{"compound": "monoclinic hafnium oxide", "system": "W-Sn pair (W_Hf–Sn_Hf), most stable configuration of each charge state", "method": "DFT-HSE06", "remark": "not checked against measurements", "V_rel (q = 0) [Å³]": -2.8}
{"compound": "pristine TiN(100) after an uptake of 11.2 O atoms nm⁻²", "system": "recoil ejection of O from the surface, 10.04 eV O recoil perpendicular to and away from the surface, outermost site, 2 O–Ti surface bonds, cell area 0.71 nm², 0 K, one run", "method": "r²SCAN molecular dynamics", "perpendicular kinetic energy E⊥ of O at 5.01 fs [eV]": 8.62, "perpendicular kinetic energy E⊥ of O at 10.73 fs [eV]": 5.71, "perpendicular kinetic energy E⊥ of O at 16.65 fs [eV]": 3.65, "perpendicular kinetic energy E⊥ of O at 25.47 fs [eV]": 2.26, "perpendicular kinetic energy E⊥ of O at 36.48 fs [eV]": 1.35, "perpendicular kinetic energy E⊥ of O at 49.93 fs [eV]": 0.88}
{"compound": "Al(C2H5)2Cl adsorbed on the Al/Cu-terminated (101) surface of θ-CuAl2", "method": "rev-vdW-DF2", "closest Al(ads)–Cu(surf) contact [Å]": 2.49, "nearest-neighbour distance from adsorbate Al to surface Al [Å]": 3.06, "closest Cl(ads)–Al(surf) contact [Å]": 2.27, "longest aluminum-carbon bond length in the adsorbate [Å]": 1.99, "d(C–C) in the adsorbate [Å]": 1.53, "intra-adsorbate Al–Cl bond length [Å]": 2.49}
{"compound": "reaction Rh(MeCp)(chd)* + O* → Rh(MeCp)* + cyclo[CH(O)CHCH2CH2CHCH]* on Rh(100)", "system": "chd: 1,3-cyclohexadiene", "method": "harmonic transition-state theory on rev-vdW-DF2", "remark": "this method missed its lab check on barriers; a ligand is bound by another atom than usual; an adsorbate's ring lies on the surface, and has nearly left its metal; the path may rise further; only an estimate, as no saddle converged", "base-10 logarithm of the per-site reverse rate constant in s⁻¹ at 300 °C and unit coverages": -10.8}